## PdAu [Pmma], point defect V_Au⁰, cell size N_atoms = 32
DFT (r2SCAN) results
mean radial shift ⟨Δr⟩ of the defect's first neighbours (negative if inward): -0.045 Å
maximum displacement of a host atom from its unrelaxed position: 0.068 Å

## ScPd5Sb [P4/mmm], neutral Sc-on-Sb antisite, 28-atom cell
DFT (r2SCAN) results
mean radial shift ⟨Δr⟩ of the defect's first neighbours (negative if inward): 0.005 Å
maximum displacement of a host atom from its unrelaxed position: 0.029 Å